DFT results

| Compound | System | Theory | Remark | Highest harmonic vibrational frequency of the defect atoms (host fixed) [1/cm] | Bader charge on that F atom [e] |
|---|---|---|---|---|---|
| F_O in amorphous Ga-Zn oxide (Ga:Zn = 1:1) | q = -1, fluoride ion with two trapped electrons nearby, F–Ga = 1.91 Å and F–Zn = 1.96 Å | r2SCAN | a learned potential made the glass | 438 | -0.80 |